Simulation summary

TiGe2O6 (space group C2, No. 5) / SCAN (remark: doubtful: it includes the strain energy of another functional's geometry) / mixing energy relative to GeO2 and TiO2 in the P3221 structure -2.197 meV/atom